Calculated properties

When tungsten-doped cubic SrTiO₃ (space group Pm-3m), 3.7% Ti-site substitution, 6.2×10²⁰ cm⁻³ (neutral dopants on a regular lattice, r2SCAN cell of the dopant-free crystal, SOC off) is calculated with LAK on r²SCAN geometries (remark: the same calculation in HSE06 missed its lab check; the mass is rough, as the band is strongly mixed), the optical effective mass of the conduction electrons is 0.753 m_0 and the bare plasma frequency ω_p is 1.51 eV.

We ran LAK on r²SCAN geometries on Zn2SnO4 (P4122) with Sb on 6.25% of the Zn sites (1.5×10²¹ cm⁻³) (periodic array of neutral dopants, site beside 4 O, at the undoped r2SCAN lattice, site symmetry 2, no spin-orbit coupling) (remark: the same calculation in HSE06 missed its lab check) and found that its optical effective mass of the conduction electrons is 0.535 m_0 and its bare plasma frequency ω_p is 1.99 eV.

We ran r2SCAN on 3C-SiC:Se (F-43m, [Se] = 3.0×10²¹ cm⁻³, 6.25% of C sites) (neutral dopants on a regular lattice, r2SCAN cell of the dopant-free crystal, SOC off) (remark: the same calculation in HSE06 missed its lab check) and found that its optical effective mass of the conduction electrons is 0.456 m_0 and its bare plasma frequency ω_p is 4.28 eV.

When wurtzite CdSe (P63mc) with In on 6.25% of the Cd sites (1.1×10²¹ cm⁻³) (periodic array of neutral dopants, at the undoped r2SCAN+rVV10 lattice, no spin-orbit coupling) is calculated with r2SCAN (remark: the same calculation in HSE06 missed its lab check; the mass is rough, as the band is strongly mixed), the optical effective mass of the conduction electrons is 0.504 m_0 and the bare plasma frequency ω_p is 1.73 eV.